Simulation summary

r2SCAN on r2SCAN+rVV10 geometries predicts that a free-standing α-Al2O3(0001) slab (corundum, R-3c) with 7 cation layers (indexed on a 4.8 × 4.8 × 13.0 Å cell, 2×2 cell, bare, doped with 1 In for Al per 78 Å² cell, dopants in the second cation layer) (remark: not checked against measurements) has a solution energy (taking up bixbyite In2O3 and giving off corundum) of 1.292 eV per In and an E_vac offset change vs. undoped film (dopant-side face − far face) of -0.11 eV.